DFT results

Q: What does LDA give for RP-phase Sr2TiO4 with 2 Zr_Ti per 4 f.u. (lowest arrangement found, stress-free, space group P21/c, the ideal Ruddlesden-Popper cell's axes a ≤ b) (remark: not checked against measurements)?
A: The cell length a is 3.968 Å, the b-axis lattice constant is 3.968 Å, the lattice parameter c is 12.357 Å, the unit-cell volume per formula unit (V/Z) is 97.27 Å3 and the average inter-octahedral bond angle at the shared anions is 173.1 °.